Computed values

SrRhPdBi2 [P2_1/m], (010)-oriented surface, top layer SrRhPdBi2, then SrRhPdBi2
functional: r2SCAN+rVV10
work function: 3.88 eV